1. Au₃Cd in Pm3̄m: PBE a-axis lattice constant 4.200 Å